Calculated properties

Sr₂ZrPbO₆ (No. 225) | r2SCAN | formation energy -2.74 eV per atom
SnGeBi₄S₈ (No. 12) | rev-vdW-DF2 | formation energy -0.46 eV per atom